Computed values

compound & symmetry & case & theory & remark & density of states within about 0.4 eV of the Fermi energy [states/eV per atom] \\
\hline
anatase IrO2 & I41/amd & neutral H interstitial, 30-atom cell & DFT-PBEsol & - & 0.480 \\
MgZn2-type CaLi2 & - & - & DFT-r2SCAN & - & 0.647 \\
Ta3Co3Ge2Si & P-62m & - & DFT-PBE & doubtful: the average over energy may be far from the value at the Fermi level itself, and can even change the other way & 0.739 \\
Mg2AlB6 & P6/mmm & - & DFT-PBE & - & 0.155 \\